With GGA-PBE, we obtain for Mg2Al2O5 (P-1) a formation energy per atom of -2.80 eV/atom.
With MACE-MPA-0 (machine-learned potential), we obtain for rhombohedral Sn$_{2}$PbSi (R3m) (-2% axial strain in the [0001] direction) a cell volume per atom of 32.5 Å3/atom.
Calculations on Al2AsSb (Pmn21) with GGA-PBEsol yield a cell volume per atom of 25.9 Å3/atom.
Calculations on rhombohedral GaIn$_{2}$AlO$_{6}$ (R3) with SevenNet-l3i5 (machine-learned potential) yield a bulk elastic modulus of 180 GPa.